MgCdSe2 (space group R-3m, no. 166) | r2SCAN meta-GGA | cell parameter a: 3.950 Å | lattice constant c: 19.35 Å | density ρ: 5.614 g/cm3 | average nearest-neighbor distance: 2.773 Å | smallest interatomic separation: 2.753 Å
KCuS (space group Cmcm) | HSE06 hybrid DFT | cell parameter a: 4.002 Å | b lattice parameter: 6.929 Å | lattice constant c: 9.483 Å | density ρ: 3.402 g/cm3 | average nearest-neighbor distance: 2.643 Å | average distance from K to its 12 nearest neighbors: 3.310 Å
La4Sb3Bi (space group I4/mmm), Si substituting for Sb (site 2 of 2), 1 in 12 | r2SCAN meta-GGA | cell parameter a: 6.571 Å | lattice constant c: 13.14 Å | avg. dopant–NN distance (6 neighbors): 3.194 Å | relative change in volume per atom: -0.799 %
La2Y2Lu2O9 (space group P-3m1) | HSE06 hybrid DFT | cell parameter a: 3.720 Å | lattice constant c: 17.75 Å